Computed values

## 2H-WSe2 (P63/mmc), N on Se's site, 2H polytype, at the measured lattice, charge -1, C3v symmetry
GGA-PBEsol results
⟨d(N–W)⟩ over 3 W neighbors of the defect N: 2.013 angstrom